C12H18Br2 (P2_1/c, no. 14) by r²SCAN+rVV10 -> avg. Bader charge (C) -0.01 e, avg. Bader charge (H) 0.02 e, avg. Bader charge (Br) -0.15 e
Ca2LaYTe4 (P2/m, no. 10) by r²SCAN+rVV10 -> avg. Bader charge (Ca) 1.42 e, avg. Bader charge (La) 1.52 e, avg. Bader charge (Y) 1.70 e, avg. Bader charge (Te) -1.52 e
Ba3Pt3Zn8 (Immm, no. 71) by r2SCAN -> avg. Bader charge (Ba) 1.26 e, avg. Bader charge (Pt) -1.22 e, avg. Bader charge (Zn) -0.02 e
Ca3LaMn4O12 (Pm, no. 6) by r²SCAN+U -> avg. Bader charge (Ca) 1.61 e, avg. Bader charge (La) 2.15 e, avg. Bader charge (Mn) 1.96 e, avg. Bader charge (O) -1.24 e
AgCuIn2S4 (I-4, no. 82) by r2SCAN -> avg. Bader charge (Ag) 0.40 e, avg. Bader charge (Cu) 0.55 e, avg. Bader charge (In) 1.32 e, avg. Bader charge (S) -0.90 e
ZrAgZnSn (Pmmm, no. 47) by r2SCAN -> avg. Bader charge (Zr) 1.35 e, avg. Bader charge (Ag) -0.61 e, avg. Bader charge (Zn) -0.21 e, avg. Bader charge (Sn) -0.53 e
Mn2FeGaO6 (P1, no. 1) by r²SCAN+U -> avg. Bader charge (Mn) 1.84 e, avg. Bader charge (Fe) 1.90 e, avg. Bader charge (Ga) 1.99 e, avg. Bader charge (O) -1.26 e
LaMn4Al8 (I4/mmm) by r2SCAN -> avg. Bader charge (La) 1.26 e, avg. Bader charge (Mn) -0.84 e, avg. Bader charge (Al) 0.26 e